formula	symmetry	system	method	remark	result	experimental value
Ga₂CuHf	Cmcm, No. 63	-	r2SCAN	-	ρ_calc 10.12 g/cm³; average nearest-neighbour interatomic distance 2.583 angstrom; cell parameter a 3.977 angstrom; lattice parameter b 9.898 angstrom; c 6.358 angstrom; average Cu-site bond length (9 nearest neighbors) 2.632 angstrom	-
Pb₃Sn₃Se₅Te	P3m1, No. 156	-	SevenNet-l3i5 (machine-learned potential)	-	formation energy -0.47 eV/atom	-
2H-NbS₂	-	-	r2SCAN	doubtful: it includes the strain energy of another functional's geometry	formation energy -1.21 eV/atom	NbS2 (phase not stated): formation enthalpy = -356 kJ/mol (298.15 K)
Sn₃TiSSe₇	P3m1, No. 156	ε_biax = -0.75% in the (0001) plane	PET-MAD-S 1.6+D3(BJ) (machine-learned potential)	-	elastic strain energy 1.223 meV per atom; average in-plane stress (σxx + σyy)/2 (tensile > 0) -1.078 GPa	-
V4Se7S	P3m1	spins alternating (0001) planes	r2SCAN+D3(BJ)	-	total magnetic moment per atom 0.00 Bohr magnetons per atom	-
Na₆K₃SbAs₂O₁₂	I222, No. 23	-	SevenNet-0 (machine-learned potential)	-	formation energy -1.72 eV/atom	-
Ni₃LiC	Pm3̄m, No. 221	-	SevenNet-l3i5 (machine-learned potential)	-	vL (polycrystal) 6.205 km s⁻¹; transverse sound velocity vt of the polycrystalline aggregate 2.891 km s⁻¹; Debye temperature derived from elastic moduli 441.5 K	-
IrRuNiSi3	Pm	-	HSE06	-	formation energy -0.61 eV/atom	-
Pt₁₀TiTa	Pmmm, No. 47	lattice fixed to that of TaTiIr₁₀	LDA	-	near-Fermi-level density of states (DOS, window half-width ≈ 0.4 eV) 0.717 states/eV per atom	-
Nb₂HfBaO₈	P3̄m1, No. 164	-	CHGNet 0.3.0 (machine-learned potential)	-	VRH shear modulus G 8.95 GPa; aggregate Young's modulus Y (VRH) 25.11 GPa; elastic constant C11 73.52 GPa; elastic constant C12 56.01 GPa; elastic constant C13 19.91 GPa; elastic constant C33 63.07 GPa	-
Mo₂TiS₆	Cm, No. 8	ε_biax = +2% in the (100) plane	r2SCAN+D3(BJ)	-	cell parameter a 12.18 angstrom; lattice parameter b 3.278 angstrom; c 9.760 angstrom; ρ_calc 4.324 g/cm³; average nearest-neighbour interatomic distance 2.400 angstrom; min. Mo–1NN distance 2.368 angstrom	-
Ir₃Ag₂Co₂	Cm, No. 8	ε_biax = -1.6% in the (001) plane	HISS	-	near-Fermi-level density of states (DOS, window half-width ≈ 0.2 eV) 0.241 states/eV per atom; spin polarization near the Fermi level 18.74 %; maximum spin magnetic moment on a single atom 2.304 μ_B	-